| formula | symmetry | system | method | remark | result | expt. |
|---|---|---|---|---|---|---|
| triclinic Zn4Cd2STe5 | #1 | neutral sulfur-on-tellurium antisite defect (S_{Te}) (site 4 of 5), 24-atom cell | DD-PBE0 | - | calculated largest eigenvalue gap in the neighborhood of the Fermi level 1.508 eV; calculated occupied-unoccupied gap 1.508 eV | - |
| trigonal LuLiTe2 | #164 | - | HISS | - | calculated largest eigenvalue gap in the neighborhood of the Fermi level 2.043 eV; calculated occupied-unoccupied gap 2.043 eV | - |
| orthorhombic Al4CaSrO8 | #44 | nitrogen on the oxygen site (N_{O}) (site 1 of 3), 1 in 24 | HSE06 | doubtful | calculated largest eigenvalue gap in the neighborhood of the Fermi level 3.133 eV | - |
| orthorhombic TiBaO3 | #20 | yttrium on the barium site (Y_{Ba}) (site 1 of 2), 1 in 6 | AM05 | - | calculated largest eigenvalue gap in the neighborhood of the Fermi level 2.246 eV; calculated occupied-unoccupied gap 0.000 eV | undoped TiBaO3 (perovskite, P4mm): band gap = 3.3 eV (approximate) |
| tetragonal TiPbO3 | - | cerium on the titanium site (Ce_{Ti}), 25% Ce | WC | - | calculated largest eigenvalue gap in the neighborhood of the Fermi level 1.379 eV; calculated occupied-unoccupied gap 1.379 eV | - |
| orthorhombic LiH2OCl | #51 | - | DD-RSH-CAM | - | calculated largest eigenvalue gap in the neighborhood of the Fermi level 9.139 eV; calculated occupied-unoccupied gap 9.139 eV | - |
| InAl3N4 | Cmmm | Sc substituting for In, 1 in 4 | HSE06 | - | calculated largest eigenvalue gap in the neighborhood of the Fermi level 4.450 eV; calculated occupied-unoccupied gap 4.450 eV | - |
| β-LaS2 | - | oxygen on the sulfur site (O_{S}) (site 2 of 3), 1 in 32 | GAM | - | calculated largest eigenvalue gap in the neighborhood of the Fermi level 1.007 eV; calculated occupied-unoccupied gap 1.007 eV | - |
| monoclinic Sr4P2ClBr | #10 | silver on the strontium site (Ag_{Sr}) (next to 1 Br, 2 Cl and 3 P), 1 in 16 | PBEsol | - | calculated largest eigenvalue gap in the neighborhood of the Fermi level 1.061 eV; calculated occupied-unoccupied gap 0.000 eV | - |
| triclinic SnIn2Br2I2 | #2 | neutral tin-on-indium antisite defect (Sn_{In}), 35-atom cell | HSE06 | - | calculated largest eigenvalue gap in the neighborhood of the Fermi level 1.533 eV; calculated occupied-unoccupied gap 0.000 eV | - |
| orthorhombic Al4Ga2P3As3 | #25 | indium on the gallium site (In_{Ga}) (next to 2 As and 2 P), 1 in 4 | PBEsol | - | calculated largest eigenvalue gap in the neighborhood of the Fermi level 1.238 eV; calculated occupied-unoccupied gap 1.238 eV | - |
| cubic ReRb2Cl6 | #225 | neutral chlorine vacancy (V_{Cl}), 36-atom cell | B3PW91 | not the ground state; doubtful | calculated largest eigenvalue gap in the neighborhood of the Fermi level 2.043 eV; calculated occupied-unoccupied gap 2.043 eV; total spin magnetic moment of the cell 5 Bohr magnetons; maximum spin magnetic moment on a single atom 3.259 Bohr magnetons | - |
| SnSi4 | C2/c | - | HSE06 | - | calculated largest eigenvalue gap in the neighborhood of the Fermi level 0.556 eV; calculated occupied-unoccupied gap 0.556 eV | - |
| tetragonal PbSr4O5 | #79 | neutral lead vacancy (V_{Pb}), 40-atom cell | HSE12 | - | calculated largest eigenvalue gap in the neighborhood of the Fermi level 2.454 eV; calculated occupied-unoccupied gap 2.454 eV | - |
| monoclinic SbS2 | #12 | - | HSE06+D3(BJ) | - | calculated largest eigenvalue gap in the neighborhood of the Fermi level 1.556 eV; calculated occupied-unoccupied gap 1.556 eV | - |
| P4N6O | Pnnm | As substituting for N (3-fold site), 1 in 24 | rev-vdW-DF2 | - | calculated largest eigenvalue gap in the neighborhood of the Fermi level 3.784 eV; calculated occupied-unoccupied gap 3.784 eV | - |